DFT results

- Sr2IrPtCN (space group F222): r2SCAN average distance between C and its 2 nearest neighbours 1.867 Å
- La2GeCN4F2 (space group C2/m): r2SCAN average distance between C and its 2 nearest neighbours 1.230 Å, average distance between Ge and its 2 nearest neighbours 1.672 Å